Simulation summary

Task: estimate the transition-state theory on PBE0-D3(BJ) with Lindemann falloff result for the gas-phase reaction SiI3N(C(CH3)(NCH(CH3)2))(CH(CH3)2) → CH3CH(CH3)NC(CH3)NC(CH3)CH3 + SiHI3 (remark: the same calculation in ωB97M-V missed its lab check on main-group rates).
Answer: log10 of the rate coefficient in s⁻¹ at 300 °C with N2 as bath gas at 100 Pa -5.0

Task: estimate the DFT-r2SCAN result for an O vacancy in monoclinic HfO2 (space group No. 14) (charge state +2, at the O site coordinated by 3 Hf at 2.04–2.14 Å).
Answer: O Bader charge (one atom, 3.0 Å from the defect center) -1.36 e, O Bader charge (one atom, 3.3 Å from the defect center) -1.35 e, Hf Bader charge (one atom, 3.6 Å from the defect center) 2.65 e, mean Bader charge on 2 O atoms at 3.6 Å from the defect centre -1.35 e, O Bader charge (one atom, 4.1 Å from the defect center) -1.32 e and O Bader charge (one atom, 4.2 Å from the defect center) -1.33 e

Q: What does ωB97X-D3(BJ) give for the gas-phase protolysis Rh(CH2CHCH2)3 + HN(CH3)2 → Rh(CH2CHCH2)2(N(CH3)2) + CH3CHCH2?
A: The interatomic distance R(Rh-N) of the newly created bond in the first product is 1.98 Å, the Mayer bond order between the newly bonded Rh and N atoms in the first product is 0.66, the first product's Hirshfeld charge on rhodium is 0.40 e, the r(H–C) for the bond formed in the second product is 1.10 Å and the MBO(H–C) for the new bond in the second product is 0.96.

Task: estimate the r2SCAN on r2SCAN+rVV10 geometries result for a surface Mo atom (bonded to 10 Mo, and to C and Ru of the adsorbate; 0.1 Å above the adsorbate-free surface's top heavy atom; one of 2 alike) beside the adsorbed product of the step Ru(dmbd)(CO)3 → Ru(dmbd)(CO)2* + CO* (dmbd = 2,3-dimethylbutadiene) on bare Mo(110) (coverage 0.89 per nm²) (remark: the product may have lower forms).
Answer: Bader charge on Mo in the ground state 0.27 e and Bader charge of Mo with the core hole (hole charge included) -0.20 e

Task: estimate the ωB97M-V/SMD//B3LYP-D4 result for the aqueous cleavage of the Ge-O bond of Ge(OH)3-OH by H3PO4 (3 further explicit waters, etchant at 1 mol/L, an alternative to the lowest path found, associative path) (remark: this method missed its lab check).
Answer: effective activation Gibbs energy at 25 °C (maximum rise above the lowest preceding minimum, reactants included) 44.4 kJ mol⁻¹

Task: estimate the r2SCAN+rVV10 result for the reaction O-[C3H9Si]* + MoO2Br2 → O-MoO2Br* + [C3H9Si]Br at a full inhibitor layer of (dimethylamino)trimethylsilane (bound by SiMe3(NMe2) + H* → SiC3H9* + C2H7N; 2.7 per nm²), less one molecule per cell, on amorphous Al2O3 surface bearing 7.2 OH groups per nm² (1.11 nm² surface unit cell) (remark: one patch of a glass that a learned potential made; the slab has a lower form).
Answer: Bader partial charge on the reacting O atom in the transition-state structure -1.37 e, Bader partial charge on the reacting Si atom in the transition-state structure 2.85 e, Bader partial charge on the reacting Mo atom in the transition-state structure 2.51 e and Bader partial charge on the reacting Br atom in the transition-state structure -0.61 e

Q: What does LAK + Boltzmann transport with a constant mean free path give for the indium tantalum sulfide InTaS2 (space group No. 194) (r²SCAN geometry) (remark: the same calculation in r2SCAN missed its lab check; without dispersion, so weakly bound layers or chains may lie too far apart; so anisotropic that a polycrystal's value can lie far from the mean)?
A: The ordinary Hall effect (OHE) coefficient in a weak a-axis magnetic field at 295 K (negative for electrons) is 4.41 ×10⁻¹⁰ m³/C, the initial slope dρ_H/dB of the ordinary Hall resistivity at 295 K for B ∥ c (negative if electron-like) is -0.608 ×10⁻¹⁰ m³/C and the ordinary ⟨RH⟩ (295 K, B → 0, orientation average) is 2.74 ×10⁻¹⁰ m³/C.

Task: estimate the a mean-field microkinetic model on rev-vdW-DF2 (worse than guessing on published processes) result for thermal ALD of CuAl2 on Al-terminated θ-CuAl2(001) from [Cu(Me-amd)]2, then Al(C2H5)3 (doses: 10 Pa for 2 s then 100 Pa for 10 s, with 5 s purges, Me-amd: N,N'-dimethylacetamidinate) (remark: this model missed its lab check; growth from the precursor alone may be false; the precursor already loosens a ligand as it lands; the model has no sink for the precursor's carbon, so any that stays limits growth; saturation is unsure, as dense layers rebuild the surface; no growth of CuAl2, with solid C favoured; that may be false, as this functional puts deposition too far uphill).
Answer: net GPC (Al, 200 °C) 0.00 atoms/nm² and net GPC (Cu, 200 °C) 0.00 atoms/nm²